Computed values

| crystal | symmetry | system | functional | remark | result |
|---|---|---|---|---|---|
| ZnInGaO4 (IGZO) | R3m | P_Zn defect, orientationally averaged, ordered configuration, 1×10²⁰ cm⁻³ defects in the +3 charge state, without scattering by free carriers | r2SCAN + T-matrix and Boltzmann transport | this method missed its lab check on dopants that give free carriers; the real, disordered material conducts heat much less well | lattice thermal conductivity κ_L at 300 K in the mass-only approximation for defect scattering 23.8 W m⁻¹ K⁻¹ |
| 4H-carborundum | - | substitutional vanadium impurity at the C site, 4H structure, vanadium relaxes away from the quasi-cubic carbon site to resemble an interstitial next to a vacancy, net charge +3, 1 × 10^20 defects/cm^3, ignoring scattering by free carriers, mean over all directions | HSE06 (partly with r2SCAN force constants) + T-matrix and Boltzmann transport | the same calculation in r2SCAN missed its lab check on dopants that give free carriers; the defect's scattering is probably a little low; from a small supercell, whose images affect the defect strongly | lattice thermal conductivity κ_L at 300 K including only the force-constant perturbation of the defect 167 W m⁻¹ K⁻¹ |
| corundum (aluminum(III) oxide) | - | As_Al defect, 1×10²⁰ cm⁻³ defects in the -2 charge state, As displaced from the lattice site on relaxation, without phonon–carrier scattering | HSE06 (partly with r2SCAN force constants) + T-matrix and Boltzmann transport | the same calculation in r2SCAN missed its lab check on dopants that give free carriers; the defect's scattering is probably a little low | κ_lat perpendicular to c at 300 K 24.0 W m⁻¹ K⁻¹; κ_L ∥ c at 300 K 24.4 W m⁻¹ K⁻¹ |
| monoclinic hafnium(IV) oxide | P21/c | Be_Hf defect, charge -2, Be relaxed off the site, like an interstitial beside a vacancy, no free-carrier scattering, 1e20 defects/cm³, axes a < b < c | HSE06 (partly with r2SCAN force constants) + T-matrix and Boltzmann transport | the same calculation in r2SCAN missed its lab check on dopants that give free carriers; the defect's scattering is probably a little low; the host's anharmonic force constants fit less well than usual | κ_ph (∥ a, 300 K) 10.1 W m⁻¹ K⁻¹; b-axis lattice thermal conductivity κ_lat at 300 K 10.7 W m⁻¹ K⁻¹; lattice thermal conductivity perpendicular to the ab plane at 300 K 8.86 W m⁻¹ K⁻¹ |
| rutile tin(IV) oxide | - | substitutional Er on the Sn site, charge state -1, free-carrier scattering neglected, defect concentration 1 × 10²⁰ cm⁻³, directionally averaged | PBEsol (partly with r2SCAN force constants) + T-matrix and Boltzmann transport | the same calculation in r2SCAN missed its lab check on dopants that give free carriers | lattice thermal conductivity κ_L at 300 K in the mass-only approximation for defect scattering 36.0 W m⁻¹ K⁻¹ |
| InP (indium monophosphide) | - | Ti_In defect, N_defect = 1e20 cm^-3, charge state +1, free-carrier scattering omitted | HSE06 (partly with r2SCAN force constants) + T-matrix and Boltzmann transport | the same calculation in r2SCAN missed its lab check on dopants that give free carriers; the defect's scattering is probably a little low | lattice thermal conductivity κ_L at 300 K including only the force-constant perturbation of the defect 36.4 W m⁻¹ K⁻¹ |
| beta-trisilicon tetranitride | P63/m | P_N defect, 6h N site, charge +1, 1 unpaired electron, no free-carrier scattering, 1e20 defects/cm³, averaged over directions | PBEsol (partly with r2SCAN force constants) + T-matrix and Boltzmann transport | the same calculation in r2SCAN missed its lab check on dopants that give free carriers; leaves out scattering by the defect's spin or reorientation; this method makes the pure crystal's conductivity far too high; rough, as an atom is too loosely held to be harmonic | lattice thermal conductivity κ_L at 300 K in the mass-only approximation for defect scattering 135 W m⁻¹ K⁻¹ |
| MgO (magnesium monoxide) | - | N_O defect, q = -1, without phonon-carrier scattering | PBEsol (partly with r2SCAN force constants) + T-matrix and Boltzmann transport | the same calculation in r2SCAN missed its lab check on dopants that give free carriers; the defect's scattering is probably a little low | lattice thermal conductivity at 300 K for a defect concentration of 1 × 10¹⁷ cm⁻³ 54.2 W m⁻¹ K⁻¹; κ_lat(300 K) at a defect concentration of 1×10¹⁸ cm⁻³ 54.2 W m⁻¹ K⁻¹; phononic thermal conductivity at 300 K with 1 × 10¹⁹ defects per cubic centimetre 53.9 W m⁻¹ K⁻¹; k_ph (300 K, defect conc. 1e20 cm⁻³) 51.2 W m⁻¹ K⁻¹; lattice thermal conductivity κ_L (300 K, 1e21 defects/cm³) 39.4 W m⁻¹ K⁻¹ |